Computed values

## Ni₂AuPb (Fm3̄m)
r2SCAN results
elastic constant C44: 53.07 GPa
Poisson's ratio (Hill average): 0.407

## NaZnSb (P6₃mc)
PBEsol results
elastic constant C44: 34.70 GPa
Poisson's ratio (Hill average): 0.223
longitudinal speed of sound in a polycrystal: 4.030 km/s
transverse speed of sound in a polycrystal: 2.408 km/s
elastic Debye temperature: 282.4 K

## Nb₃C₂As (P6₃/mmc)
PET-OMat-S (machine-learned potential) results
elastic constant C44: 153.7 GPa
Poisson's ratio (Hill average): 0.271
longitudinal speed of sound in a polycrystal: 6.982 km/s
transverse speed of sound in a polycrystal: 3.911 km/s
elastic Debye temperature: 544.3 K

## ZnAlSbS (R3m)
PBEsol results
elastic constant C44: 25.95 GPa
Poisson's ratio (Hill average): 0.289
longitudinal speed of sound in a polycrystal: 4.732 km/s
transverse speed of sound in a polycrystal: 2.577 km/s
elastic Debye temperature: 296.0 K

## CdHg2Zn2Se5 (I-4m2)
PET-OMAD-S (machine-learned potential) results
elastic constant C44: 26.07 GPa
Poisson's ratio (Hill average): 0.349
longitudinal speed of sound in a polycrystal: 3.455 km/s
transverse speed of sound in a polycrystal: 1.662 km/s
elastic Debye temperature: 188.0 K

## W₃MoN₄ (P6̄m2)
PET-OMAD-S (machine-learned potential) results
elastic constant C44: 82.35 GPa
Poisson's ratio (Hill average): 0.353
longitudinal speed of sound in a polycrystal: 5.910 km/s
transverse speed of sound in a polycrystal: 2.819 km/s
elastic Debye temperature: 437.5 K

## TaTi₂Mo₃ (P4/mmm)
PET-MAD-S 1.6 (machine-learned potential) results
elastic constant C44: 28.94 GPa
Poisson's ratio (Hill average): 0.394
longitudinal speed of sound in a polycrystal: 4.711 km/s
transverse speed of sound in a polycrystal: 1.968 km/s
elastic Debye temperature: 261.8 K

## Cr₂ZnB (P6₃/mmc)
PET-OMat-S (machine-learned potential) results
elastic constant C44: 103.5 GPa
Poisson's ratio (Hill average): 0.259
longitudinal speed of sound in a polycrystal: 6.430 km/s
transverse speed of sound in a polycrystal: 3.666 km/s
elastic Debye temperature: 538.4 K